Simulation summary

- zinc-blende boron phosphide, Ti_i defect, charge state +1, 3 unpaired electrons, free-carrier scattering neglected, defect concentration 1 × 10²⁰ cm⁻³: PBEsol (partly with r2SCAN force constants) + T-matrix and Boltzmann transport (remark: the same calculation in r2SCAN missed its lab check on dopants that give free carriers; leaves out scattering by the defect's spin or reorientation) κ_lat at 300 K with boundary scattering (L = 20 nm) 23.3 W m-1 K-1, κ_lat at 300 K with boundary scattering (L = 100 nm) 49.6 W m-1 K-1, κ_lat at 300 K with boundary scattering (L = 1000 nm) 98.7 W m-1 K-1
- bare Ta(110), C atom (in CO; bonded to O, and to 3 Ta of the surface) of the adsorbed product of the step W(CO)5* → W(CO)4* + CO* (earlier: W(CO)6 dissociates at its bond to CO), coverage 0.81 per nm²: r2SCAN+rVV10 (remark: the product may have lower forms) C–O bond length 1.35 angstrom, shortest C(adsorbate)–Ta(surface) bond length 2.01 angstrom, distance from C to the farthest surface Ta atom bonded to it 2.22 angstrom, z coordinate relative to the highest non-hydrogen atom of the slab without adsorbate 1.3 angstrom
- α-cristobalite SiO2(101) with a single-silanol density of 4.9 nm⁻², band of the Si-O stretch of OH bonded to Si (mixed with the bend of OH bonded to Si; motion of the slab's own bonds; the lower in wavenumber of 2 such; 2 modes per cell) at the reacting site after the step La-O-H* + HfCl4 → La-O-HfCl3* + HCl (earlier: LaCp3 binds at O-H and loses Cp as CpH, then H2O replaces the grafted group's Cp with OH, releasing CpH (twice)), simulation cell of 1.6 nm²: r2SCAN+rVV10 (remark: such values missed their lab check in r2SCAN+rVV10; the product may have lower forms) mean harmonic wavenumber weighted by IR intensity 910 1/cm, harmonic vibrational frequency upon H-to-D isotopic substitution 907 1/cm
- aqueous cleavage of the Si-O bond of SiH(SiH3)2-OH (a cluster model of silicon) by OH⁻, 3 additional explicit water molecules, 1 M etchant, associative mechanism: PBE0-D3(BJ)/SMD//B3LYP-D4 (remark: this method missed its lab check; the change with temperature is unreliable) lg(k/s⁻¹) per bond from Eyring theory at 80 °C and c(etchant) = 1 mol/L 4.4
- reaction Ni(CH2CHCH2)(Cp)* → Ni(CH2CHCH2)* + (Cp)* on Ni-terminated δ-Ni2Si(100) (axes b < a < c) precovered with 5.7 CH3 per nm², A = 1.05 nm²: rev-vdW-DF2 (remark: this method missed its lab check on clean surfaces' barriers; the layer rearranges into a higher form than its reference, and a lower one may exist; any barrier to entering the layer is left out; no saddle, and the path may rise further) highest energy on the proposed pathway, relative to the vapour-phase reactant 0.09 eV
- amorphous InZnO_x (In/Zn = 2/1), O atom (bonded to 4 In; 3.67 Å from the defect) at interstitial H (charge -1; as a hydroxyl; nearest metals In at 2.4 Å, In at 2.7 Å, In at 2.7 Å, In at 3.3 Å and In at 3.4 Å): r2SCAN (remark: such values missed their lab check; a learned potential made the glass; it may ionize in a larger cell; metals trap two of the electrons, and in HSE06 such forms are almost never as stable as charge +1) C_Q (e²qQ/h) of ¹⁷O -1.93 MHz, electric-field-gradient (EFG) asymmetry η 0.52
- reaction of adsorbed Ir(hfac) with adsorbed O giving adsorbed Ir and adsorbed CF3C(O)2CHC(CF3)O on Ir(100), hfac: hexafluoroacetylacetonate: harmonic transition-state theory on r2SCAN+rVV10//rev-vdW-DF2 (remark: the same calculation in rev-vdW-DF2 missed its lab check on barriers; only an estimate, as no saddle converged) log10 of the forward rate coefficient in s⁻¹ per surface site at 200 °C, for unit coverages of the reactants -3.7, log10 of the forward rate coefficient in s⁻¹ per surface site at 300 °C, for unit coverages of the reactants -0.7, log10 of the forward rate coefficient in s⁻¹ per surface site at 400 °C, for unit coverages of the reactants 1.4, log10 of the reverse rate constant in s⁻¹ at 300 °C, per site at unit coverages 4.6
- free-standing (100) slab of polar orthorhombic (Pca21) ZrO2 with 6 cation layers, P along c, 1×2 supercell, clean faces, 1 Sn_Zr per 51 Å² cell, dopants in the subsurface cation layer: r2SCAN+rVV10 (remark: not checked against measurements) mean CN_eff(Sn) 5.7, average Sn bond length 2.063 angstrom, mean Sn Bader charge 2.56 e, mean Δ(bond vector) far from dopants 0.01 angstrom
- AlSb [F-43m], Co on Al's site, charge -1, 3 unpaired electrons, no free-carrier scattering, 1e20 defects/cm³, 300 K, relaxation-time approximation: PBEsol (partly with r2SCAN force constants) + T-matrix and Boltzmann transport (remark: the same calculation in r2SCAN missed its lab check on dopants that give free carriers; the defect's scattering is probably a little low; leaves out scattering by the defect's spin or reorientation) phonon frequency at 50% cumulative lattice thermal conductivity 1.2 THz, cutoff phonon mean free path for 50% accumulation of κ_lat 460 nm
- SiH3SiH2 on Si-terminated NiSi2(111) with 9.5 Cl atoms per nm² preadsorbed, A = 1.15 nm²: rev-vdW-DF2 (remark: the surface itself rearranges; the layer rearranges into a higher form than its reference, and a lower one may exist) q_Bader(ads) 0.24 e, work function change upon adsorption, ΔΦ -0.22 eV, highest unscaled harmonic adsorbate frequency ω_max 2212 1/cm
- clean NiSi(010) surface (indexed in Pnma with b as the shortest axis), N atom (bonded to 2 C and Zr, and to Si of the surface; one of 2 alike) of intact adsorbed Zr(NMe2)4, coverage 0.44 × 10¹⁴ cm⁻²: r2SCAN ΔSCF on r2SCAN+rVV10 geometries (remark: not checked against measurements; the thin slab distorts; the surface is metastable, as it has a lower form; partly dissociated, with a bond stretched by over 18%) N 1s BE shift (adsorbate-free surface WF added, ref. N bonded to 2 C and Zr in TDMAZ gas) 0.89 eV, initial-state part of the N 1s shift (relative to N bonded to 2 C and Zr in gaseous Zr(NMe2)4, after adding the adsorbate-free surface's work function) 2.84 eV, final-state (screening) part of the N 1s shift (relative to N bonded to 2 C and Zr in gaseous Zr(NMe2)4, after adding the adsorbate-free surface's work function) -1.95 eV
- cadmium selenide [F-43m], tensile loading in the [100] direction, uniaxial stress state: RPBE true tensile stress at 15% strain 4.99 GPa, true tensile stress at 17.5% strain 6.00 GPa, true tensile stress at 20% strain 7.03 GPa, true tensile stress at 22.5% strain 8.07 GPa, true tensile stress at 25% strain 9.06 GPa